{"formula": "reduced-density amorphous InGaZnO₄ (ρ = 5.24 g cm⁻³)", "case": "O atom (bonded to 2 In and 1 Ga at 1.85 to 2.13 Å) (the higher in coupling of 2 such), non-defective cell, melt-quench realization 8", "xc": "LAK on r2SCAN geometries", "remark": "such values missed their lab check; a learned potential made the glass", "C_Q(¹⁷O) [MHz]": 4.41}